First-principles data

* H diffusion along the Σ9 (221)[1-10] STGB in fcc Cu: RPBE (remark: the same calculation in r2SCAN missed its lab check) H interstitial migration barrier along [1-10] 0.15 eV, H interstitial migration barrier along [11-4] 0.36 eV